First-principles data

We ran r2SCAN + transition-state theory with r2SCAN vibrations on a single silicon adatom on the silicon-terminated (001) face of MnP-structured PdSi (ideal cut, lowest-energy termination) (remark: this method missed its lab check on pure metals' adatoms; its lowest form is Si vacancy plus 2 × Si adatom; a lower path may exist; a lower form of the defect may exist; may depend on the cell's size; this ideal face wouldn't be stable in equilibrium; an unusually large prefactor, for which the harmonic approximation is untested) and found that its log10 of the surface-defect hopping diffusivity in cm²/s at 300 °C, parallel to [010] is -10.1.
When tungsten–silicon divacancy in tungsten disilicide (I4/mmm) is calculated with RPBE + transition-state theory with r2SCAN vibrations (remark: the same calculation in r2SCAN missed its lab check on diffusion in compounds; a lower path may exist; uses lower magnetic states in which it wasn't relaxed; an unusually large prefactor, for which the harmonic approximation is untested), the log10 of the defect diffusion coefficient along the c axis in cm²/s at 300 °C is -44.6.